DFT results

ruthenium aluminide in Pm-3m, P randomly substituted for Al, concentration 24% on the aluminum sublattice, 11.8 per 100 sites overall by GGA-PBEsol → typical nearest-neighbour P–P separation 3.14 angstrom, typical interatomic distance from phosphorus to the closest aluminum atom 2.90 angstrom, typical interatomic distance from phosphorus to the closest ruthenium atom 2.38 angstrom, typical nearest-neighbour Al–Al separation 2.88 angstrom, typical interatomic distance from aluminum to the closest ruthenium atom 2.52 angstrom, typical nearest-neighbour Ru–Ru separation 2.85 angstrom